Simulation summary

We ran vdW-DF2 on Fe2Mo in P63/mmc (-0.75% biaxial strain in the (11-20) plane) (remark: doubtful) and found that its net magnetic moment μ is 0.43 μB/atom.
We ran sX-LDA on NdSb2O4Cl in P4/mmm and found that its net magnetic moment μ is 0.38 μB/atom.
When Mo2Fe3Al in P4/mmm is calculated with DFT-PBEsol, the net magnetic moment μ is 0.38 μB/atom.
We ran DFT-HSE06 on Nb3MnSi2Sn2 in P-6m2 (on the lattice of Nb3TiSi2Sn2) and found that its net magnetic moment μ is 0.35 μB/atom.
We ran DFT-HSE06 on Co2PtPd in Pmmm and found that its net magnetic moment μ is 1.26 μB/atom.
When NpGa3 in P4/mmm (+0.75% uniaxial strain along [110]) is calculated with DFT-HSE06 (remark: not the ground state), the net magnetic moment μ is 0.00 μB/atom.
When MnAuNiAl in Pmmm is calculated with DFT-r2SCAN (remark: not the ground state; doubtful: it relaxed to a cell whose proportions differ from the given one's by over 8%), the net magnetic moment μ is 1.13 μB/atom.
When CuAlF6 in P-3 (-0.8% biaxial strain in the (0001) plane) is calculated with DFT-r2SCAN (remark: doubtful), the net magnetic moment μ is 0.08 μB/atom.
When WCr2PtC in P4/mmm (+0.5% biaxial strain in the (001) plane) is calculated with rMGGAC, the net magnetic moment μ is 0.00 μB/atom.
We ran EV93 on Ba2OsAs2 in I4/mmm and found that its net magnetic moment μ is 0.05 μB/atom.
We ran GAM on MnFe4Co4Ni in P4mm (+1.5% uniaxial strain along [110]) and found that its net magnetic moment μ is 2.12 μB/atom.
When Ti3VO8 in Immm (on the lattice of HfTi3O8) is calculated with DFT-HSE06, the net magnetic moment μ is 0.08 μB/atom.